Task: estimate the r2SCAN with spin–orbit coupling result for bismuth tantalate (space group C2/c, No. 15).
Answer: r2SCAN band gap with spin-orbit coupling 2.38 eV
When BiTaO4 (phase not stated) is measured, the band gap is 2.7 eV.